r2SCAN ΔSCF run on a-InGaZnO4 at a low density of 5.53 g/cm³, Zn atom (neighbours O at 1.98, 2.05, 2.08 and 2.09 Å; H at 1.75 Å; nearest metal Ga at 3.03 Å; 1.75 Å from the defect) at interstitial H (charge -1; as H on metal; nearest metals Zn at 1.8 Å, In at 1.9 Å, Ga at 2.6 Å, Zn at 2.7 Å and Ga at 3.4 Å) (remark: not checked against measurements; a learned potential made the glass; usually not the lowest form at this charge; without the cell's charged background, about 0.2 eV higher per unit of positive charge) finished: XPS chemical shift ΔEb of the Zn 2p level relative to its mean in the defect-free film = 0.12 eV